According to LAK on r²SCAN geometries, a Zn atom (neighbours O at 1.97, 2.01 and 2.07 Å; H at 1.62 Å; nearest metal Zn at 2.82 Å; 1.62 Å from the defect) at interstitial H (charge -1; as H on metal; nearest metals Zn at 1.6 Å, Zn at 1.7 Å, Zn at 2.5 Å, Zn at 3.0 Å and Ga at 3.0 Å) in amorphous gallium zinc oxide with an atomic Ga:Zn ratio of 1:5 (remark: such values missed their lab check; a learned potential made the glass; usually not the lowest form at this charge; includes a lasting rearrangement of the glass) has a ⁶⁷Zn quadrupole coupling C_Q (eQV_zz/h) of -17.3 MHz and an EFG tensor asymmetry of 0.73.